Simulation summary

## rutile-type RhO2 (1 1 0) surface, film thickness 12.7 Å
PBEsol results
surface energy: 1.4 J/m2